Calculated properties

one H2O molecule on free-standing monolayer h-BN with a triangular nine-atom hole (six B and three N) whose 9 rim atoms each carry one H by rev-vdW-DF2 on r²SCAN+rVV10 geometries (remark: r2SCAN+rVV10 missed its lab check on the few such cases measured) → adsorption energy (in its physisorption well on the way in, negative if bound) -0.480 eV, relative energy ΔE at the minimum within the pore (free-gas reference) -0.49 eV, adsorption energy (in its physisorption well on the way out, negative if bound) -0.400 eV
diamond cubic Si (space group Fd-3m), interstitial F, in the lowest form on its migration path by HSE (remark: the same calculation in r2SCAN missed its lab check) → relaxation volume (charge state -1, electron reservoir at the VBM) 5.5 Å³, trace of the relaxation volume tensor for q = -1, E_F at the CBM 8.3 Å³
the reaction CH3NC(CH2)NCH3* → CH3NC(CH2)NCH2* + H* on Si-terminated NiSi2(111) by rev-vdW-DF2 (remark: the barrier may be too low, as DFT didn't follow the whole path) → C-H separation at the saddle point for the dissociating bond 1.94 Å, rigid-slab imaginary frequency at the first-order saddle point, given as a positive number 238 cm⁻¹, q_Bader(ads) at the TS -1.57 e, ZPE difference between transition state and initial state -0.15 eV
N dangling bond bonded to two Si, close to the interface of Si₃N₄ on (001) Si, 0.4 Å into the amorphous Si3N4 from interface 1 by HSE (remark: one site in one model; the defect moves or rebonds away from this site; this method missed its lab check) → defect level (+1/0) above E_V of silicon 0.29 eV, defect level (0/-1) above E_V of silicon 0.58 eV
silicon-doped InP (F-43m) with a dopant concentration of 3.1×10²⁰ atoms/cm³ (1.56% of the indium replaced), periodic array of neutral dopants, at the undoped r2SCAN+rVV10 lattice, no spin-orbit coupling by r²SCAN (remark: the same calculation in HSE06 missed its lab check; the sampled k-points may miss some valleys) → m*_opt (electrons) 0.260 m₀, bare plasma energy 1.27 eV
Cu(111) slab with an adatom, reaction Cu* + 2 HCl(g) + 2 pyridine(g) → CuCl2(py)2(g) + H2(g) (py = pyridine) at the added Cu atom (originally bonded to 3 Cu), 1.37 nm² cell by r²SCAN+rVV10 (remark: not checked against measurements) → energy change of the overall reaction per etched atom -1.85 eV
rock salt AlN with compensating vacancies on 2.08% of the cation sites and compensating vacancies on 2.08% of the N sites, stress-free, Al47N47 cell by r²SCAN+rVV10 → V per cation 16.49 Å³
HfO₂:N in the monoclinic P21/c phase, N on 3.12% of the anion sublattice, compensating V_O on 1.56% of sites, clamped to the polar phase's (111) plane at 0% biaxial strain, in its own lowest orientation, Hf32O61N2 cell by r²SCAN+rVV10 (remark: not checked against measurements; the monoclinic phase is strongly distorted) → shortest axis of the pseudocubic unit cell 5.056 Å, intermediate pseudo-cubic cell parameter 5.161 Å, max(a_pc, b_pc, c_pc) 5.378 Å